1. tetragonal RuO₂ (101)/rhombohedral Ba₂NF (10-14): r2SCAN+rVV10 shortest film–substrate distance 1.77 Å, interface dipole Δ 3.45 eV
2. Fm-3m Pt(100) on P-3m1 Sm2O2Se(01-11): r2SCAN+rVV10 with HSE06 band edges (remark: this method failed a lab check: a barrier's change between two metals on one substrate; 4f levels left out) E_c − E_F at the interface 2.00 eV, E_F − E_v at the interface 0.969 eV